Calculated properties

KLiBe2Sb2 (P-3m1, No. 164)
functional: GGA-PBEsol
conduction-band effective mass: 0.40 m₀

Ba3Hf2SnO9 (P-3m1, No. 164)
functional: GGA-PBEsol
conduction-band effective mass: 0.72 m₀

AuAlSe2 (P42/m, No. 84)
functional: GGA-PBEsol
conduction-band effective mass: 0.45 m₀

Sc3In2GaN6 (P3m1, No. 156)
functional: rev-vdW-DF2
conduction-band effective mass: 0.21 m₀

BaLaScHfO6 (R3, No. 146)
functional: r2SCAN+D3(BJ)
conduction-band effective mass: 0.77 m₀

GaAl2In2BAs6 (Cm)
functional: r2SCAN+D3(BJ)
conduction-band effective mass: 0.10 m₀

Sn2PbSiO8 (C2/m, No. 12)
functional: MGGAC
conduction-band effective mass: 0.25 m₀

SrCaNI (R3m, No. 160)
functional: BLYP+D3(BJ)
conduction-band effective mass: 0.53 m₀

Mg2LaNbO6 (R3, No. 146)
functional: optB86b-vdW
remark: doubtful
conduction-band effective mass: 2.71 m₀

K2CdSiO4 (I-4, No. 82)
functional: LDA
conduction-band effective mass: 0.45 m₀

Cs2SeN2 (R-3m, No. 166)
functional: BEEF-vdW
conduction-band effective mass: 1.50 m₀

Rb3KSe2 (P-4m2)
functional: PBEsol+D3
conduction-band effective mass: 0.30 m₀

KGaSiS4 (I-4, No. 82)
functional: vdW-DF2
conduction-band effective mass: 0.50 m₀

CsRbMg2As2 (P4mm, No. 99)
functional: GGA-PBEsol
conduction-band effective mass: 0.14 m₀

YGaAlN3 (P63mc, No. 186)
functional: r²SCAN
conduction-band effective mass: 0.24 m₀

Ag2B2TeS2Se (C2, No. 5)
functional: LDA
conduction-band effective mass: 0.31 m₀

Be2Si2P3Bi (C2, No. 5)
functional: HSE
conduction-band effective mass: 0.23 m₀

Li5Cl4F (R-3m, No. 166)
functional: GGA-PBEsol
conduction-band effective mass: 0.85 m₀

NaAsSe2 (R-3m, No. 166)
functional: vdW-DF-cx
conduction-band effective mass: 0.14 m₀

HgCd2ZnTe4 (I-4, No. 82)
functional: MS-B86bl
conduction-band effective mass: 0.04 m₀

ScAl5N6 (P-4m2, No. 115)
functional: GGA-PBEsol
conduction-band effective mass: 0.50 m₀

B3N2P (Imm2, No. 44)
functional: SCAN+rVV10
conduction-band effective mass: 0.33 m₀

CdZn5Se2Te4 (P3m1)
functional: r²SCAN
conduction-band effective mass: 0.13 m₀

BaPbCl4 (P4/mmm, No. 123)
functional: r2SCAN-L
conduction-band effective mass: 0.48 m₀

MgSbAs (Pna21, No. 33)
functional: optPBE-vdW
conduction-band effective mass: 0.45 m₀

Na2La2Se3S (Cm, No. 8)
functional: PBEsol+D3(BJ)
remark: doubtful
conduction-band effective mass: 0.49 m₀

Hf2SnS4Se2 (Cm)
functional: r2SCAN+D3(BJ)
remark: doubtful
conduction-band effective mass: 0.67 m₀

SrZnWO5 (C2/c, No. 15)
functional: EV93
remark: doubtful
conduction-band effective mass: 1.60 m₀

YAgSSe (R-3m, No. 166)
functional: r²SCAN
conduction-band effective mass: 0.34 m₀

LaAuOS (Cmme, No. 67)
functional: GGA-PBEsol
conduction-band effective mass: 0.30 m₀

SrAg2Se2 (P-3m1, No. 164)
functional: r²SCAN
conduction-band effective mass: 0.14 m₀

PtClBr3 (Cc, No. 9)
functional: GGA-PBEsol
conduction-band effective mass: 1.90 m₀